r2SCAN-L gives rock-salt InTe (uniaxial [111] strain of -1.2%) a density of states N(E) averaged over approximately E_F ± 0.2 eV of 0.523 states/eV per atom, a Fermi velocity averaged over the Fermi surface of 8.608 10⁵ m/s, an E_strain of 0.209 meV atom⁻¹ and a uniaxial stress σ (positive in tension) of -0.433 GPa. HSE predicts that SnTe2 (Pa-3) (-1.5% biaxial strain in the (111) plane) has an average volume per atom of 36.4 Å3/atom. PBEsol0 gives C4H12F4O2S2Sn2 (P-1) (at 4.5 GPa) a theoretical band gap of 5.57 eV. r²SCAN predicts that NiPbTeO6 (P312) has a formation enthalpy of -1.18 eV atom⁻¹. PET-OMat-S (machine-learned potential) gives orthorhombic Pt₂Ag₃Fe₄ (Imm2, No. 44) an isotropic shear modulus μ (Hill approximation) of 40.45 GPa, a Young's modulus (Voigt–Reuss–Hill average) of 108.0 GPa, a VRH Poisson's ratio of 0.335, a longitudinal sound speed in the polycrystalline material of 3.733 km s⁻¹, a transverse wave speed c_T in a polycrystalline solid of 1.860 km s⁻¹ and a Debye temperature from elastic wave velocities of 253.2 K. PET-OMAD-S (machine-learned potential) predicts that CaLaAuCu (F-43m) has a longitudinal sound speed in the polycrystalline material of 3.364 km s⁻¹, a transverse wave speed c_T in a polycrystalline solid of 1.682 km s⁻¹ and a Debye temperature from elastic wave velocities of 196.0 K. PBEsol+DMFT predicts that rhombohedral BiFeO3 (R3c) (-2% biaxial strain in the (11-20) plane) has a max. long-lived d moment (PM state) of 4.676 μB and a largest equal-time local magnetic moment of any d shell of 4.705 μB. rVV10 predicts that monoclinic SnHfS₂Se₂ (Cm, No. 8) (remark: without LO-TO splitting) has a highest optical phonon frequency at Γ of 302 1/cm. r2SCAN+D3(BJ) gives hexagonal SnPbCu₂La₂ (P6̄m2, No. 187) (+1.6% biaxial strain parallel to (0001)) an average volume per atom of 25.4 Å3/atom. GGA-PBEsol predicts that tetragonal Bi₂Lu₂Cs₂S (I4/mmm, No. 139) has an average volume per atom of 36.4 Å3/atom. HSE predicts that trigonal Al₂Ni₂LaMg (P3̄m1, No. 164) (same cell size and shape as MgLaNi₂Ga₂) has a theoretical band gap of 0.00 eV. r²SCAN predicts that Cu2ZnSnS2Se2 (C2) has an average volume per atom of 21.4 Å3/atom. LDA gives hexagonal Pd₅Co (P6̄2m, No. 189) (up-up-down magnetic order) a density of states N(E) averaged over approximately E_F ± 0.4 eV of 1.554 states/eV per atom, a near-E_F spin polarization of -14.75 %, a maximum atom-resolved spin moment of 2.204 μB and an energy relative to the state initialized with parallel spins of 79.53 meV per Co atom. PET-OMAD-S+D3(BJ) (machine-learned potential) gives Al4SnSiTe2 (I-4) (+2% biaxial strain in the (001) plane) an E_strain of 4.731 meV atom⁻¹ and an average in-plane stress (tensile positive) of 1.361 GPa. WC gives Zr2AlC MAX phase (P63/mmc) (remark: doubtful: it includes the strain energy of another functional's geometry) a formation enthalpy of -0.74 eV atom⁻¹. HSE predicts that antifluorite Mg2Ge (Fm-3m) (+1% uniaxial strain along [001]) has an average volume per atom of 21.7 Å3/atom. GGA-PBEsol gives trigonal Al₂Ag₃Ni₂Nb (P3m1, No. 156) an average volume per atom of 15.1 Å3/atom. PBEsol+DMFT predicts that VPtSSe3 (P3m1) has a max. long-lived d moment (PM state) of 1.308 μB, a largest equal-time local magnetic moment of any d shell of 2.110 μB and a quasiparticle mass enhancement of 2.263. PET-OMat-S (machine-learned potential) gives orthorhombic Sc₄GeSe₃ (Cmmm, No. 65) a frequency of the lowest Γ-point optical mode (negative values denote imaginary frequencies) of 94.31 1/cm. r²SCAN gives Ge6Pb2O (P-3m1) a density of states N(E) averaged over approximately E_F ± 0.2 eV of 0.353 states/eV per atom. LAK gives monoclinic PbBa₄SeI₂ (P2/m, No. 10) (-4.5% biaxial strain parallel to (001)) an E_strain of 20.95 meV atom⁻¹ and an average in-plane stress (tensile positive) of -1.580 GPa. RS-DDH predicts that tetragonal HgF (I4/mmm, No. 139) (P = 1 GPa) has a theoretical band gap of 2.71 eV. HSE predicts that monoclinic Ag₂Sr₂SeTeF₂ (Cm, No. 8) has a relative energy E_rel (reference: P4mm ordering) of 2.974 meV atom⁻¹. GGA-PBEsol gives trigonal Ga₂Sb₄N₃P₃ (P3m1, No. 156) (remark: without LO-TO splitting) a highest optical phonon frequency at Γ of 543 1/cm.